Computed values

Calculations on Hf0.5Zr0.5O2:Gd (12.5 cat%) in the monoclinic P21/c phase with compensating V_O on 3.12% of sites (on a (001) polar-phase template at -2% epitaxial strain, in its own energetically favored orientation, one Hf14Zr14Gd4O62 quasirandom configuration) with r2SCAN+rVV10 yield a volume per cation of 34.45 Å3 and an in-plane film stress, averaged over the two in-plane directions (tensile > 0) of -9.3 GPa.

Calculations on a Nb substitutional on Ga (Nb_Ga) in GaInZnO4 (space group R3m) (ordered structure, +2 charge state, defect concentration 1×10²⁰ cm⁻³, electron-phonon scattering neglected) with HSE06 (partly with r2SCAN force constants) + T-matrix and Boltzmann transport (remark: the same calculation in r2SCAN missed its lab check on dopants that give free carriers; the real, disordered material conducts heat much less well) yield a mean inverse phonon lifetime at 0.5 THz from the defect mass difference alone of 0.00059 ns⁻¹, a mean inverse phonon lifetime at 1 THz from the defect mass difference alone of 0.0095 ns⁻¹, a mean inverse phonon lifetime at 1.5 THz from the defect mass difference alone of 0.052 ns⁻¹, a mean inverse phonon lifetime at 2 THz from the defect mass difference alone of 0.17 ns⁻¹, a mean inverse phonon lifetime at 3 THz from the defect mass difference alone of 0.30 ns⁻¹ and a mean inverse phonon lifetime at 4 THz from the defect mass difference alone of 3.8 ns⁻¹.

Calculations on TiNiAs (space group Pnma) (r2SCAN structure, axes b < a < c) with PBEsol + Boltzmann transport with a constant mean free path (remark: not checked against measurements) yield an orbital magnetoresistance with the field perpendicular to the current (three-axis average, field × mean free path = 100 T nm) of 2.7 %, an orbital magnetoresistance with the field perpendicular to the current (three-axis average, field × mean free path = 1000 T nm) of 55 %, a longitudinal orbital magnetoresistance Δρ/ρ at Bℓ = 100 T nm, averaged over three axes of 1.8 % and a longitudinal orbital magnetoresistance Δρ/ρ at Bℓ = 1000 T nm, averaged over three axes of 33 %.

Calculations on the dissociation of adsorbed CH3C(CH3)OH into adsorbed CH3C(CH2)OH and H on Mo(110) with harmonic transition-state theory on optB88-vdW//rev-vdW-DF2 (remark: the same calculation in rev-vdW-DF2 missed its lab check on barriers) yield a log10 of the forward rate constant in s⁻¹ at 200 °C of 9.5, a log10 of the forward rate constant in s⁻¹ at 300 °C of 10.1, a log10 of the forward rate constant in s⁻¹ at 400 °C of 10.6 and a base-10 logarithm of the per-site reverse rate constant in s⁻¹ at 300 °C and unit coverages of 3.0.

With DFT-PBEsol, we obtain for wurtzite GaN with Lu on 8.33% of the cation sites ((0001) film at +1% biaxial strain, one quasi-random Ga44Lu4N48 cell, single domain) (remark: not checked against measurements) a piezoelectric tensor element e33 of 1.17 C m⁻², a piezoelectric tensor element e31 of -0.39 C m⁻², a piezoelectric tensor element e15 of -0.23 C m⁻² and an effective piezoelectric stress coefficient e31,f of a clamped film of -0.77 C m⁻².

Calculations on an H atom (neighbours Zn at 1.68 Å (which has 3 O), In at 1.88 Å (5 O); nearest O at 2.73 and 2.77 Å) at an O vacancy holding one H (charge 0; as H on metal; the missing O was bonded to 3 In and 1 Zn; nearest metals Zn at 1.9 Å, In at 2.2 Å, In at 2.8 Å, In at 3.4 Å and Zn at 3.8 Å) in amorphous multicomponent oxide with In, Ga and Zn cations in a mole ratio of 1:1:2 with DFT (r2SCAN) (remark: a learned potential made the glass; this form is never the stable one in HSE06) yield a spin-up minus spin-down s-electron count in the atomic PAW sphere of 0.003 electrons.

Calculations on the reaction CH3C(CH3)CHC(CH3)CH3* → Hdmpd* + H* on Ru(10-11) (Hdmpd: 2,4-dimethyl-1,3-pentadiene) with r2SCAN+rVV10//rev-vdW-DF2 (remark: not checked against measurements) yield a ΔE of reaction with adsorbates at infinite separation of -0.78 eV.

Calculations on the reaction [C2H3O2]* + Hf(NMe2)4 → NMe2* + [C2H3O2]Hf(NMe2)3* (Hf(NMe2)4 = tetrakis(dimethylamido)hafnium) at a full inhibitor layer of acetic acid (bound by AcOH + OH* → C2H3O2* + H2O; 5.7 per nm²) on native oxide of Co metal (wurtzite CoO(0001) model, 5.7 bridging OH groups per nm²) (10 Pa gas pressure, 1.40 nm² cell) with transition-state theory on r2SCAN+rVV10 (remark: not checked against measurements; an unconfirmed saddle; the product can fall back, so it assumes a further step that takes 1 s; with estimated vibrations) yield a lg(r_net / s⁻¹) per site, competing pathways excluded, T = 150 °C of -20.1, a lg(r_net / s⁻¹) per site, competing pathways excluded, T = 250 °C of -19.8 and a lg(r_net / s⁻¹) per site, competing pathways excluded, T = 350 °C of -19.6.